First-principles data

crystal  system  method  remark  ¹⁷O C_Q [MHz]
melt-quenched amorphous InGaZnO4 (quench rate 270 K/ps)  O atom (bonded to 1 In, 1 Ga and 1 Zn; to 1 In, 2 Ga and 1 Zn without the defect; 1.43 Å from the defect) at an O vacancy (charge +2; the missing O was bonded to 1 In and 2 Ga; nearest metals Ga at 2.1 Å, In at 2.2 Å, Ga at 2.4 Å, Zn at 3.0 Å and Ga at 3.0 Å)  LAK on r²SCAN geometries  such values missed their lab check; a learned potential made the glass; includes a lasting rearrangement of the glass  4.15